Computed values

AgF<sub>3</sub> (space group R-3c, rhombohedral) by HSE06 (remark: doubtful) -> cell volume per atom 16.8 Å^3/atom
GeSi3 (space group R-3), -0.5% uniaxial strain along [0001] by PET-OMAD-S (machine-learned potential) -> cell volume per atom 18.6 Å^3/atom